compound, theory, remark, result
surface reaction CHCHC(CHC)CHCH* + O* ⟶ CHCHC(CHC)CHC* + OH* on the Co(0001) slab, rev-vdW-DF2, -, C-H distance in the transition state (breaking bond) 1.39 Å; H-O distance in the transition state (forming bond) 1.28 Å; magnitude of the transition state's imaginary frequency (rigid slab) 1471 cm-1; net Bader charge on the adsorbate in the transition state -2.25 e; zero-point correction to the forward barrier -0.14 eV
the reaction CCHCHCHCHCC* → CCHCHCCHCC* + H* on Ru(10-15), rev-vdW-DF2, -, C-H distance in the transition state (breaking bond) 1.56 Å; magnitude of the transition state's imaginary frequency (rigid slab) 660 cm-1; net Bader charge on the adsorbate in the transition state -1.57 e; zero-point correction to the forward barrier -0.20 eV
the reaction CH2C(O)O* → CHC(O)O* + H* on Mo(321), rev-vdW-DF2, -, C-H distance in the transition state (breaking bond) 1.63 Å; magnitude of the transition state's imaginary frequency (rigid slab) 1012 cm-1; net Bader charge on the adsorbate in the transition state -1.69 e; zero-point correction to the forward barrier -0.15 eV
the reaction CH3NC* → CH2NC* + H* on Cu(111), rev-vdW-DF2, -, C-H distance in the transition state (breaking bond) 1.96 Å; magnitude of the transition state's imaginary frequency (rigid slab) 565 cm-1; net Bader charge on the adsorbate in the transition state -0.53 e; zero-point correction to the forward barrier -0.21 eV
dissociation of adsorbed CH2CCHCH into adsorbed CH2CCHC and H on Rh(111), rev-vdW-DF2, -, C-H distance in the transition state (breaking bond) 1.58 Å; magnitude of the transition state's imaginary frequency (rigid slab) 786 cm-1; net Bader charge on the adsorbate in the transition state -0.47 e; zero-point correction to the forward barrier -0.13 eV
the reaction CH3C(CH)CH2* → CH3C(C)CH2* + H* on Al-terminated Al3Ta(110), rev-vdW-DF2, -, C-H distance in the transition state (breaking bond) 1.50 Å; magnitude of the transition state's imaginary frequency (rigid slab) 789 cm-1; net Bader charge on the adsorbate in the transition state -2.32 e; zero-point correction to the forward barrier -0.17 eV
CH3C(CH2)N* → CH2C(CH2)N* + H* on Ni/Si-terminated NiSi(111), rev-vdW-DF2, -, C-H distance in the transition state (breaking bond) 1.78 Å; magnitude of the transition state's imaginary frequency (rigid slab) 343 cm-1; net Bader charge on the adsorbate in the transition state -1.91 e; zero-point correction to the forward barrier -0.17 eV
reaction (Cp)* → cyclo[CCHCHCHCH]* + H* on Al-terminated γ-TiAl(110), rev-vdW-DF2, -, C-H distance in the transition state (breaking bond) 1.56 Å; magnitude of the transition state's imaginary frequency (rigid slab) 811 cm-1; net Bader charge on the adsorbate in the transition state -1.90 e; zero-point correction to the forward barrier -0.21 eV
the reaction cyclo[CCCH2CH2CCHCH2CH2]* → cyclo[CCCH2CH2CHCCH2CH]* + H* on Ir(211), rev-vdW-DF2, -, C-H distance in the transition state (breaking bond) 1.57 Å; magnitude of the transition state's imaginary frequency (rigid slab) 784 cm-1; net Bader charge on the adsorbate in the transition state -0.40 e; zero-point correction to the forward barrier -0.15 eV
the reaction CCHCHCHC* → CCHCHCC* + H* on Al/Sc-terminated Al3Sc(111), rev-vdW-DF2, a much lower path may exist, C-H distance in the transition state (breaking bond) 1.49 Å; magnitude of the transition state's imaginary frequency (rigid slab) 719 cm-1; net Bader charge on the adsorbate in the transition state -3.66 e; zero-point correction to the forward barrier -0.18 eV